DFT results

Compound & Case & Method & Remark & Surface segregation energy from a substitutional site in bulk Al$_{3}$Sc to the TaN fracture surface (negative if favorable) [eV] \\
\hline
Si substituting for Al at the coincidence interface of Al$_{3}$Sc(111) with Ta-terminated WC-type TaN(0001) & one solute atom per 0.87 nm², with TaN strained -1.6% and -1.6% to fit a 1:4 surface-cell match at 0° rotation & r2SCAN & not checked against measurements; an idealized interface, with no sites tried inside the TaN; the host has moments that may be an artifact; the conductor would break within itself first & 0.01 \\